Crystal & Symmetry & Case & Theory & Result \\
\hline
ZrNH & F$\bar{4}$3m & - & HSE06 hybrid DFT & frequency of the lowest Γ-point optical mode (negative values denote imaginary frequencies) 360.6 cm^-1 \\
LaSI & R$\bar{3}$m & - & r2SCAN+D3(BJ) & frequency of the lowest Γ-point optical mode (negative values denote imaginary frequencies) 46.92 cm^-1; directionally averaged lattice thermal conductivity κ$_L$ at room temperature 2.443 W m⁻¹ K⁻¹; lattice thermal conductivity perpendicular to the c axis at room temperature 3.328 W m⁻¹ K⁻¹; phonon thermal conductivity along the c-axis at room temperature 0.675 W m⁻¹ K⁻¹; lattice thermal conductivity (κ$_{xx}$ + κ$_{yy}$ + κ$_{zz}$)/3 at room temperature with one isotope per element 2.447 W m⁻¹ K⁻¹ \\
Li$_6$YLuSb$_4$ & C2/m & - & GGA-PBEsol & frequency of the lowest Γ-point optical mode (negative values denote imaginary frequencies) 57.35 cm^-1 \\
RhCuTe$_4$ & P2/m & +1.6% uniaxial strain along [100] & r2SCAN meta-GGA & frequency of the lowest Γ-point optical mode (negative values denote imaginary frequencies) 57.83 cm^-1 \\
Cd5S2Se2Te & R3m & - & PET-OMat-S (machine-learned potential) & frequency of the lowest Γ-point optical mode (negative values denote imaginary frequencies) 15.47 cm^-1 \\
wurtzite ZnO & P63mc & - & DFT-LDA & frequency of the lowest Γ-point optical mode (negative values denote imaginary frequencies) 94.65 cm^-1 \\
Lu$_2$Ti$_2$O$_7$ & C2/m & - & GGA-PBEsol & frequency of the lowest Γ-point optical mode (negative values denote imaginary frequencies) 100.4 cm^-1 \\
SnGe & Imm2 & - & GFN1-xTB (tight binding) & frequency of the lowest Γ-point optical mode (negative values denote imaginary frequencies) 25.87 cm^-1 \\
Ru$_2$Ga$_3$ & I4/mmm & +1.5% uniaxial strain along [100] & r2SCAN meta-GGA & frequency of the lowest Γ-point optical mode (negative values denote imaginary frequencies) 107.0 cm^-1 \\
NbRuCo2 & P4/mmm & +1.5% shear strain between [001] and [110] & PET-MAD-S 1.6 (machine-learned potential) & frequency of the lowest Γ-point optical mode (negative values denote imaginary frequencies) 147.1 cm^-1 \\
CdHg$_3$ZnTe$_5$ & Imm2 & at 2 GPa & GGA-PBEsol & frequency of the lowest Γ-point optical mode (negative values denote imaginary frequencies) 14.08 cm^-1 \\
Pt2IrGe & Fmmm & - & PET-OMat-S (machine-learned potential) & frequency of the lowest Γ-point optical mode (negative values denote imaginary frequencies) 26.42 cm^-1 \\
Ti$_4$Ru$_4$C$_3$N & I4mm & - & GGA-PBEsol & frequency of the lowest Γ-point optical mode (negative values denote imaginary frequencies) 92.34 cm^-1 \\
YTiO & P4/nmm & - & rVV10 & frequency of the lowest Γ-point optical mode (negative values denote imaginary frequencies) 123.7 cm^-1 \\
YbHgSn & P6$_3$mc & - & GGA-PBEsol & frequency of the lowest Γ-point optical mode (negative values denote imaginary frequencies) 54.07 cm^-1 \\
InZr6Al & P4/mmm & - & HSE06 hybrid DFT & frequency of the lowest Γ-point optical mode (negative values denote imaginary frequencies) 114.2 cm^-1 \\
YTi$_3$ & Cmcm & - & GGA-PBEsol & frequency of the lowest Γ-point optical mode (negative values denote imaginary frequencies) 84.81 cm^-1; λ$_e$-ph 0.461; electronic mean free path at room temperature 2.818 nm \\
YB & R$\bar{3}$m & - & HSE03 & frequency of the lowest Γ-point optical mode (negative values denote imaginary frequencies) 136.9 cm^-1 \\
ordered Mg$_{0.5}$Hg$_{0.5}$Te & P$\bar{4}$m2 & -1% biaxial strain in the (001) plane & r2SCAN meta-GGA & frequency of the lowest Γ-point optical mode (negative values denote imaginary frequencies) 29.81 cm^-1 \\
Pb$_3$CdSSe$_3$ & Cm & - & HSE06 hybrid DFT & frequency of the lowest Γ-point optical mode (negative values denote imaginary frequencies) 36.49 cm^-1 \\
ordered Cd$_{0.5}$Hg$_{0.5}$Se & Cm & +0.75% biaxial strain in the (001) plane & GGA-PBEsol & frequency of the lowest Γ-point optical mode (negative values denote imaginary frequencies) 22.03 cm^-1 \\
W$_5$Ta$_4$ & C2/m & on the lattice of W5Mo4 & r2SCAN meta-GGA & frequency of the lowest Γ-point optical mode (negative values denote imaginary frequencies) 90.20 cm^-1 \\
Ti$_4$PdAg$_3$ & P4/mmm & - & GGA-PBEsol & frequency of the lowest Γ-point optical mode (negative values denote imaginary frequencies) 58.30 cm^-1; e-ph resistivity at room temperature (I ∥ ab) 26.57 μΩ cm; phonon-limited resistivity along the c axis at room temperature 40.30 μΩ cm; λ$_e$-ph 0.658; electronic mean free path at room temperature 2.671 nm \\
GePb$_2$Si$_2$C$_4$Sn & P1 & +1% uniaxial strain along [001], other dimensions held & r2SCAN meta-GGA & frequency of the lowest Γ-point optical mode (negative values denote imaginary frequencies) 88.30 cm^-1 \\